Computed values

a-SiO<sub>2</sub> functionalized with OH at 4.1 groups/nm², surface O atom (bonded to Si, and to Zr of the adsorbate; accepting an H bond from O; 0.2 Å below the adsorbate-free surface's top heavy atom) beside reacted ZrCp(NMe2)3 (turned into C11H24N3Zr (with H from the slab, on O)), surface coverage 0.69 nm⁻² by r2SCAN ΔSCF on r2SCAN+rVV10 geometries (remark: its lab check passed, but had no case like this; one small patch, and a learned potential made the glass; the surface is metastable, as it has a lower form; other products may be lower) -> core-level O 1s binding energy (from the vacuum level of the adsorbate-free surface, calibrated to one measured line) 536.18 eV, core-level O 1s binding-energy shift (relative to the substrate's own line) -2.02 eV, initial-state part of the O 1s shift (relative to the substrate's own line) -1.29 eV, final-state (screening) part of the O 1s shift (relative to the substrate's own line) -0.73 eV